Compound & Symmetry & Case & Functional & E_strain [meV/atom] & σ (uniaxial, tension positive) [GPa] \\
\hline
rhombohedral magnesium metastannate & R32, rhombohedral & uniaxial strain ∥ [112̄0]: +1.2% & DFT-LDA & 1.101 & 2.715 \\